Computed values

At the r2SCAN-L level, Zr6FeBi2 (space group P-62m) shows an average DOS within approximately ±0.2 eV of the Fermi level of 0.982 states/eV per atom. At the PET-MAD-S 1.6 (machine-learned potential) level, Sr2PtLi (space group R3m) shows a shear modulus (VRH average) of 11.87 GPa, an E$_{Hill}$ of 30.48 GPa, a C$_{11}$ of 49.34 GPa, a C$_{12}$ of 19.11 GPa, a C$_{13}$ of 10.74 GPa and a C$_{33}$ of 36.49 GPa. According to PET-OMAD-S (machine-learned potential), Sn$_4$Si$_7$C (space group Pm, monoclinic) (+2% biaxial strain in the (010) plane) has a volume of 22.5 Å3/atom. According to r2SCAN+D3(BJ), C$_{14}$H$_4$Se$_{12}$ (space group P2$_1$, monoclinic) (on the lattice of C14H4S12) has a computed energy band gap of 0.79 eV. According to HSE06, TaWNiAl$_5$ (space group Pmm2, orthorhombic) has a heat of formation of -0.27 eV atom⁻¹. According to PBEsol+D3(BJ), Al2AsSb (space group Aem2) (remark: doubtful: it includes the strain energy of another functional's geometry) has a heat of formation of -0.18 eV atom⁻¹. According to HSE06, cubic antiperovskite Ca$_3$GeO (space group Pm$\bar{3}$m, cubic) has a strong-absorption onset (α = 10 μm⁻¹) of 1.434 eV, an optical reflectance for 589 nm light of 32.99 %, a refractive index n (λ = 589 nm) of 3.303, a k (589 nm) of 1.096, a refractive index n (λ = 193 nm) of 0.890 and a k (193 nm) of 1.492. According to PET-OMat-S (machine-learned potential), Na$_2$ScSbS$_4$ (space group P2/m, monoclinic) has a shear modulus (VRH average) of 28.58 GPa, an E$_{Hill}$ of 70.94 GPa, a ν$_{VRH}$ of 0.241, a polycrystalline longitudinal sound velocity of 5.088 km s⁻¹, a transverse elastic wave velocity in the polycrystal of 2.972 km s⁻¹ and a θ$_D$ from elastic constants of 350.9 K. At the PBEsol level, MgAg$_2$SnSe$_4$ (space group I$\bar{4}$2m, tetragonal) (-0.75% biaxial strain in the (110) plane) shows a volume of 26.6 Å3/atom. According to WC, Ba$_2$CdSe$_2$F$_2$ (space group P$\bar{4}$m2, tetragonal) (+2.4% shear strain between [100] and [001]) has a computed energy band gap of 1.85 eV. According to r²SCAN, Ta$_2$VWN$_4$ (space group P3m1, trigonal) (-1.2% biaxial strain in the (0001) plane) has a cell parameter a of 2.828 angstrom, a c lattice constant of 11.45 angstrom, a mass density of 13.67 g/cm³, a mean nearest-neighbour distance of 2.149 angstrom, a shortest N–X distance (X in the first shell) of 2.075 angstrom and a maximum first-shell N–neighbour separation r$_{max}$ of 2.233 angstrom. At the SevenNet-0 (machine-learned potential) level, Pd$_4$NiCoSn$_2$ (space group Pmmm, orthorhombic) (remark: without LO-TO splitting) shows a top zone-centre optical mode of 188 1/cm.